{"compound": "monoclinic ZrO2", "space_group": "P21/c", "system": "As on O's site, on the O site with 4 Zr neighbours at a mean 2.21 Å, net spin 0 μB at charge +3 and 1 μB at charge +2, in a metastable form at charge +2", "method": "DFT-r2SCAN", "remark": "it has rearranged away from the named sites; one charge is never the lowest (negative U); such energies were too low in their lab check", "vertical absorption energy for exciting an electron from the defect at charge +2 to the conduction band [eV]": 1.33}
{"compound": "Co on W's site beside O on Se's site in free-standing monolayer 2H-WSe₂", "method": "dielectric-dependent range-separated hybrid r2SCAN", "remark": "such values missed their lab check", "E(+1/0) - E_VBM [eV]": 0.43, "E_CBM - E(+1/0) [eV]": 2.15, "defect level ε(+1/0) with respect to the vacuum level [eV]": -5.34, "E(0/-1) - E_VBM [eV]": 1.49, "E_CBM - E(0/-1) [eV]": 1.09, "defect level ε(0/-1) with respect to the vacuum level [eV]": -4.28}
{"compound": "C diffusion along the Σ17 (530)[001] symmetric tilt grain boundary in bcc Mo", "method": "DFT-PBEsol", "remark": "the same calculation in r2SCAN missed its lab check", "Q ∥ [001] (incl. any defect formation) [eV]": 1.97, "Q ∥ [35̄0] (incl. any defect formation) [eV]": 1.97, "change in diffusion activation energy from bulk to boundary (direction of lowest activation energy) [eV]": 0.64, "activation energy in the easiest direction minus the bulk value, plus the segregation energy [eV]": -1.59}
{"compound": "Zn-on-Hf substitutional defect near the amorphous HfO₂/amorphous InGaZnO₄ heterointerface", "system": "site in the amorphous HfO₂ film, 0.5 Å off interface 2, CN = 8 (O)", "method": "TASK", "remark": "one site in one model; a metastable level in HSE06; the glass itself may hold the carrier; includes a wider rearrangement of the stack; involves a charge at which the stack's own anions bond to each other; not converged with the cell's size; the same calculation in HSE06 missed its lab check", "+1/0 trap level above the valence band edge of amorphous InGaZnO₄ [eV]": 0.48}
{"compound": "the gas-phase dissociative ionization e⁻ + CoFCl(tmeda) → CoFCl + tmeda⁺ + 2 e⁻", "system": "tmeda: tetramethylethylenediamine", "method": "r2SCAN-D4//ωB97X-D3(BJ)", "remark": "not checked against measurements", "thermochemical threshold at 0 K [eV]": 8.95}
{"compound": "decomposition of surface-bound CH₃CH(CH₃)OH to surface-bound CH₃C(CH₃)OH and H on Ru(0001) with 4.9 coadsorbed C₂H₅ per nm²", "system": "1.02 nm² surface supercell", "method": "harmonic transition-state theory on rev-vdW-DF2", "remark": "this method missed its lab check on clean surfaces' barriers; the layer has a lower arrangement that the search missed; the search may have missed a lower arrangement of the layer; may be too fast, as any rise to the separated fragments isn't counted", "log10 of the forward rate coefficient in s⁻¹ at 200 °C": -1.0, "log10 of the forward rate coefficient in s⁻¹ at 300 °C": 1.3, "log10 of the forward rate coefficient in s⁻¹ at 400 °C": 3.0, "log10 of the reactive uptake coefficient at 300 °C, excluding site blocking by the layer": -11.1}
{"compound": "In-Ga-Zn oxide (amorphous, 3:1:1 metal atomic ratio)", "system": "O atom (bonded to 3 In; 3.61 Å from the defect) at interstitial H (charge +1; as a hydroxyl; nearest metals In at 2.6 Å, Ga at 2.7 Å, In at 2.7 Å, In at 2.9 Å and In at 3.0 Å)", "method": "HSE06 on r2SCAN geometries", "remark": "such values missed their lab check; a learned potential made the glass", "electric quadrupole coupling constant C_Q of the O-17 nucleus [MHz]": 5.77}
{"compound": "tetragonal strontium titanium trioxide", "system": "Co substitutional on Ti, charge -1, spin 2, about C1 symmetry, nucleus: Ti with 6 O at 1.88 to 2.05 Å, 3.89 Å from the atom with the most spin", "method": "PBEsol on HSE06 geometries", "remark": "hardly checked against measurements for such a metal; the ground state is unsure; some of the distortion may be the host's own", "isotropic part of the ⁴⁷Ti hyperfine tensor [MHz]": -0.77, "A_dip(⁴⁷Ti) (A∥ = A_iso + 2A_dip) [MHz]": -0.40}
{"compound": "α-aluminum(III) oxide", "system": "F–Cl defect pair (F_O–Cl_O), charge state -1, total spin 1/2, approximate point group C1", "method": "DD-PBE0 on HSE06 geometries", "remark": "this charge is never the stable one", "total spin-up minus spin-down population of the Al atoms [electrons]": 0.69, "total spin-up minus spin-down population of the Cl atoms [electrons]": 0.02, "total spin-up minus spin-down population of the F atoms [electrons]": 0.05, "total spin-up minus spin-down population of the O atoms [electrons]": 0.24}
{"compound": "amorphous Al2O3 on amorphous InGaZnO4", "system": "O atom (bonded to 1 Ga at 1.84 Å, 1 Zn at 2.04 Å and 1 In at 2.16 Å; 2.7 Å from the defect's centre; 1.7 Å into the amorphous InGaZnO4 from the interface) at an O vacancy (charge 0; 3.9 Å into the amorphous InGaZnO4 from the interface) in a stack", "method": "PBEsol ΔSCF on HSE06 geometries", "remark": "atoms' shifts narrowly missed their lab check; one small model of the interface; includes a wider rearrangement of the stack", "O 1s core-level shift relative to the same atom in the defect-free structure [eV]": 0.05, "O 1s core-level shift in the initial-state approximation, with respect to the same atom in the absence of the defect [eV]": 0.32, "final-state component of the O 1s CLS vs. the same atom in the defect-free cell [eV]": -0.27}
{"compound": "intermediate in the gas-phase protonolysis reaction Nb(OH)₃Cl₂ + H₂O → Nb(OH)₄Cl + HCl", "system": "singlet state, with the old H-O and the new Nb-O as its only reacting bonds", "method": "ωB97M-V//ωB97X-D3(BJ)", "remark": "not checked against measurements", "relative enthalpy at 298 K (vs. separated reactants) [kJ mol⁻¹]": -11.4}
{"compound": "amorphous oxide of In and Zn in the atomic ratio 1:3", "system": "O atom (neighbours Zn at 1.91 Å (which has 4 O), Zn at 1.93 Å (4 O), In at 2.08 Å (4 O); 2.58 Å from the defect) at an O vacancy holding two H (charge 0; as two H on metals; the missing O was bonded to 3 In and 1 Zn; nearest metals In at 1.7 Å, Zn at 2.3 Å, In at 2.4 Å, In at 2.7 Å and In at 3.6 Å)", "method": "HSE06 ΔSCF on r2SCAN geometries", "remark": "not checked against measurements; a learned potential made the glass", "EB(O 1s) − ⟨EB(O 1s, defect-free film)⟩ [eV]": -1.02}
{"compound": "tetragonal (P42/nmc) phase of Hf₀.₅Zr₀.₅O₂ doped with Eu on 12.5% of cation sites, with 3.12% of the O sites vacant for charge compensation", "system": "stress-free, Hf₁₄Zr₁₄Eu₄O₆₂ SQS supercell, one configuration", "method": "r2SCAN+rVV10", "remark": "the tetragonal cell is distorted, and is tetragonal only on average; nearer to cubic than to tetragonal", "CN_eff(O)": 3.5, "mean bond length around O [Å]": 2.168}
{"compound": "trigonal Al₃Ni₂", "space_group": "P3̄m1, No. 164", "system": "D5₁₃ structure, uniaxial tension along [21̄1̄0], all other stress components relaxed", "method": "DFT-r2SCAN", "dilatation at 15% applied strain in tension [%]": 10.0}
{"compound": "In-Ga-Zn oxide (amorphous, 2:3:1 metal atomic ratio)", "system": "O atom (neighbours Ga at 1.82 Å (which has 4 O), Ga at 1.88 Å (3 O), Ga at 1.90 Å (5 O); 2.89 Å from the defect) at an O vacancy with one H 2.3 Å away (charge 0; as H on metal; the missing O was bonded to 2 Ga and 1 Zn; the metals nearest to the vacant site are Ga at 1.6 Å, Zn at 2.6 Å, Ga at 2.9 Å, Zn at 3.4 Å and Ga at 3.4 Å)", "method": "HSE06 on r2SCAN geometries", "remark": "a learned potential made the glass; this form is never the stable one in HSE06", "s-like net spin within the atom's PAW radius [electrons]": 0.008, "np↑ − np↓ within the atomic PAW sphere [electrons]": 0.050}
{"compound": "amorphous oxide of In and Zn in the atomic ratio 1:2", "system": "H atom (neighbours Zn at 1.66 Å (which has 3 O), In at 2.06 Å (5 O); nearest O at 2.65 and 2.75 Å) at an O vacancy holding one H (charge -1; as H on metal; the missing O was bonded to 2 In and 2 Zn; nearest metals Zn at 1.9 Å, In at 2.1 Å, Zn at 2.4 Å, In at 2.5 Å and Zn at 2.9 Å)", "method": "DFT-r2SCAN", "remark": "such values missed their lab check, which had only other elements; a learned potential made the glass; it may ionize in a larger cell; metals trap two of the electrons, and in HSE06 such forms are almost never as stable as charge +1; includes a lasting rearrangement of the glass", "²H QCC (C_Q) [MHz]": 0.046, "EFG asymmetry parameter η": 0.40}
{"compound": "bare β-Ga2O3(010)", "system": "top Ga atom (originally bonded to 3 O) carrying 3 Cl and 2 CH3CN (the surface has 3 H on its O atoms), 1.37 nm² cell", "method": "r2SCAN+rVV10", "remark": "a state may be metastable; the surface is metastable, as it has a lower form", "q_Bader(Ga) [e]": 1.87, "sum of the Bader charges of the ligands [e]": -1.70, "outward shift of the Ga atom [Å]": 2.26, "shortest Ga-surface bond distance, d_min [Å]": 1.88, "number of surface atoms still bonded to the Ga atom": 1}
{"compound": "H-doped anatase TiO₂ (I41/amd) with 3.12% of the O sites substituted (1.8×10²¹ cm⁻³)", "system": "periodic neutral impurities, r2SCAN lattice of the undoped host, spin-orbit coupling neglected", "method": "TASK on r2SCAN geometries", "remark": "the same calculation in HSE06 missed its lab check", "electron optical effective mass [m₀]": 1.29, "unscreened plasma frequency [eV]": 1.40}
{"compound": "tetragonal ruthenia (RuO₂)", "space_group": "P4₂/mnm, No. 136", "system": "S hopping between interstitial positions, at the highest saddle for 3D diffusion, S coordinated by 3 O, host Ru displaced off lattice sites", "method": "DFT-r2SCAN", "remark": "run without spin, though r2SCAN would give the crystal moments", "QTAIM atomic charge q(S) [e]": 1.41, "Bader atomic volume of sulfur [Å3]": 9.7}
{"compound": "shorted FeCAP made of (001)-oriented Pca21 Hf₀.₅Zr₀.₅O₂ and Mo(110) electrodes", "system": "film of 8 cation layers, cation-ordered alloy, lattice-matched bcc Mo, sharp interfaces and one domain, cubic fluorite as the P = 0 reference, first metal plane of the top electrode made of Pt", "method": "PBEsol on r2SCAN+rVV10 geometries", "remark": "not checked against measurements; an electrode reconstructed", "polarisation-induced change in mean electron barrier Δφn (both interfaces, up state minus down state) [eV]": 0.63, "energy of the up-polarized state relative to the down-polarized state [J m-2]": -1.19}
{"compound": "bare GaN(101̄0) surface", "system": "surface Ga atom (bonded to 3 N, and to C of the adsorbate; 0.1 Å above the adsorbate-free surface's top heavy atom; one of 2 alike) beside reacted AlMe3 (split into CH3Al (on Ga and N) and 2 × CH3 (on Ga)), areal coverage of 1.01 per square nanometer", "method": "HSE06 ΔSCF on r2SCAN+rVV10 geometries", "remark": "its lab check passed, but had no case like this; other products may be lower", "Ga 2p3/2 core-level shift with respect to the substrate line [eV]": 0.03}
{"compound": "wurtzite ZnO doped with 25% Cd on the cation sites", "system": "(0001) layer, +1% biaxial strain, one quasi-random Zn₃₆Cd₁₂O₄₈ structure, lowest polarization-inversion path found with no constraint on the path, 48 formula units", "method": "DFT-PBEsol", "remark": "not checked against measurements", "transition-state energy for polarization switching, relative to the initial polar state [meV per formula unit]": 48.0}
{"compound": "interstitial-type H defect near the interface of an orthorhombic HfO₂(100) layer on non-crystalline SiO₂", "system": "depth of 1.5 Å in amorphous SiO₂ from interface 2, 1 O neighbor(s) in charge state +1, 1 Hf and 1 Si neighbor(s) in charge state -1", "method": "HISS", "remark": "one site in one model; one charge is only metastable; the H stays a proton, with its electrons on the stack's own atoms; the same calculation in HSE06 missed its lab check", "defect charge transition energy (+1/0) above the valence band edge of orthorhombic HfO₂ [eV]": 6.97}
{"compound": "boron-doped amorphous silica (4 B per 15 Si, Si₃₀B₈O₇₂ supercell)", "system": "reaction B-O + H2 → B-H + H-O of one molecule with one B-O bond, bond length 1.37 Å, one bond selected for a low transition-state energy, attacked B (CN: 3 O), leaving O (CN: 1 B, 1 Si) at 125° to the B–O bond, molecule beside the bond, not yet reacted", "method": "r2SCAN+rVV10", "remark": "the glass is a bond-switching model", "r(B_attacked–O_leaving) [Å]": 1.37, "distance between the attacked B and the attacking H of the molecule [Å]": 2.93, "interatomic distance between the reacting molecule's attacking H and the migrating H [Å]": 0.74, "distance between the leaving O and the transferred H [Å]": 3.15}